DFT results

| crystal | space group | case | functional | remark | energy of formation [eV per atom] |
|---|---|---|---|---|---|
| AlRu₄Hf₃ | R-3m | - | HSE06 | - | -1.00 |
| Ca8Pd5AuZn2 | Fmm2 | Fmm2 order with 17% unlike pairs | mBEEF | doubtful: it includes the strain energy of another functional's geometry | -0.66 |
| Cu₂CaSiSe₃Te | Ama2 | - | r2SCAN | doubtful: it includes the strain energy of another functional's geometry | -0.71 |
| Zn₂AgMgSe₄ | Ama2 | - | HSE06 | doubtful: it includes the strain energy of another functional's geometry | -0.71 |
| Au₂PbBaAs₂ | P-3m1 | - | PET-OMat-S (machine-learned potential) | - | -0.50 |
| Co₆SiSb | P4/mmm | - | MACE-MPA-0 (machine-learned potential) | - | -0.08 |
| Y3O | P6322 | - | HSE06 | - | -1.43 |
| K2ZnCdAs2 | P-4m2 | - | PBEsol | - | -0.40 |
| BaBiCuTe3 | Cmcm | - | PBEsol | - | -0.67 |
| B₂AsSb | R3m | - | r2SCAN+SOC | - | 0.17 |
| Ca2LaAg2In7 | R-3m | - | r2SCAN | - | -0.41 |
| Pt₄ZrHfSc₂La₂ | C222 | - | r2SCAN+SOC | - | -1.06 |
| Ir7Ge | Fm-3m | - | vdW-DF-C09 | doubtful: it includes the strain energy of another functional's geometry | 0.00 |
| YPd2Zn3 | P6/mmm | - | r2SCAN+rVV10 | - | -0.67 |
| PbMo₃Nb₃Ge | R3 | - | PET-OMAD-S (machine-learned potential) | - | -0.02 |
| CaNi2Al | P4/mmm | - | LDA | - | -0.31 |
| Nb2WCo4Cu | Pmmm | - | PET-OMat-S (machine-learned potential) | - | 0.02 |
| Sr₂Te₃ | P-1 | - | HSE06 | - | -1.46 |
| Cd2PbSiAs4 | I-42m | - | r2SCAN | - | -0.11 |
| Ti₂GeN | R-3m | - | r2SCAN+SOC | - | -1.22 |
| VMg₃O₄ | Cmmm | - | revTPSS | doubtful: it includes the strain energy of another functional's geometry | -2.53 |
| BaSeI | Immm | - | PET-MAD-S 1.6 (machine-learned potential) | - | -1.96 |
| NiCoAs | P4/nmm | - | r2SCAN | - | -0.18 |
| HfGa2F8 | C2/m | - | HSE06 | - | -3.11 |